Sr4Pd3Cu (Pmm2, orthorhombic)
functional: r2SCAN
lightness in the CIE L*a*b* color space: 74
CIELAB a*: 1
yellowness (b*): 4
C* value in CIELAB color space: 5